First-principles data

- Cd2Hg3Te5 [R3m]: DFT (r2SCAN) V/N 35.5 Å³ per atom
- Y<sub>2</sub>Co<sub>4</sub>SiGe [Amm2], alternating spin-up and spin-down (100) planes: DFT-PBEsol cell parameter a 3.807 angstrom, unit-cell edge length b 3.885 angstrom, c-axis length 16.48 angstrom, ρ 7.007 g/cm³, avg. NN distance r<sub>NN</sub> 2.413 angstrom
- Ta<sub>2</sub>Mo<sub>5</sub> intermetallic [R-3m]: EAM (force field) (remark: without LO-TO splitting) maximum zone-center phonon frequency (no LO-TO splitting) 242 cm-1
- titanium tin sulfide Ti<sub>4</sub>SnS<sub>10</sub> [C2/m]: HSE06+D3 V/N 20.4 Å³ per atom